DFT results

[RPBE//rev-vdW-DF2] the reaction Ru(dmpd)* + O* → Ru(CH3C(CH2)CHC(CH2)CH2)* + OH* on Ru(10-15), dmpd: 2,4-dimethylpentadienyl: activation barrier from the separately adsorbed reactants = 1.82 eV
[transition-state theory on r2SCAN+rVV10] pristine Mo(110), (diisopropylamino)silane adsorbed on a full inhibitor layer of (dimethylamino)trimethylsilane (bound by SiMe3(NMe2) → SiC5H14N* + ½ H2; 2.0 per nm²), 1.54 nm² supercell, gas pressure 10 Pa (remark: not checked against measurements; its electronic state is in doubt; with estimated vibrations): log10 of the equilibrium fractional coverage by the intact molecule, ignoring reactions (250 °C) = -10.5
[r2SCAN+rVV10] free-standing (111) slab of polar orthorhombic (Pca21) Hf₀.₅Zr₀.₅O₂ with 8 cation layers, polar c axis, layer-by-layer Hf/Zr ordering, OH⁻ and H⁺ adsorbed on the positive and negative faces respectively, each at 1 per 45 Å² (remark: not checked against measurements; sensitive to the arrangement of H; the k-mesh can miss a band edge): ionisation energy (polarization's positive face) = 6.58 eV, ionisation energy (polarization's negative face) = 5.78 eV, electron affinity (polarization's positive face) = 2.68 eV, electron affinity (polarization's negative face) = 1.88 eV, calculated band gap (counting any surface states) = 3.90 eV
[GGA-PBEsol] Σ5 (110)/(7-10)[001] asymmetric tilt grain boundary in bcc Nb (remark: the same calculation in r2SCAN missed its lab check; may depend on the cell's size): grain boundary energy = 1.373 J/m²
[optB88-vdW//rev-vdW-DF2] formation of CH₄* and Pt* from Pt(CH₃)* and H* on the Si-terminated (011) surface of PtSi (lattice constants b < a < c) (remark: the same calculation in rev-vdW-DF2 missed its lab check; the saddle is only one stage's, and another may be higher; DFT didn't follow the whole path): activation barrier from the separately adsorbed reactants = 0.91 eV
[rev-vdW-DF2] bare TiN(100), ordered monolayer of the carboxylic acid C7H6O2 (R-COOH → RCOO* + ½ H2, R = phenyl), 3.2 molecules per nm², 2 per cell: mean number of bonds to the surface = 2 per molecule, mean bond length from the molecule's O to the surface's Ti = 2.07 Å
[r2SCAN+rVV10//rev-vdW-DF2] *Si(CH₃)₂(OC(CH₃)(CHC(CH₃)(O))) → *acac + *Si(CH₃)₂ step on nickel (111), acac: acetylacetonate (remark: not checked against measurements): reaction energy (each species adsorbed separately) = 0.17 eV
[r²SCAN] interstitial B at the coincidence interface of tetragonal MoSi2(110) with Ta-terminated WC-type TaN(0001), one solute atom per 0.71 nm², matched at 4:9 surface cells, rotated by 0.1°, TaN strained by 2.8% and 2.5% (remark: this method missed its lab check; an idealized interface, with no sites tried inside the TaN; the host has moments that may be an artifact; the conductor would break within itself first): Rice-Wang change in the work of separation per solute atom (negative if embrittling) (solute on the TaN fracture surface) = -0.65 eV, change in the work of separation per area (solute on the TaN fracture surface) = -0.15 J/m²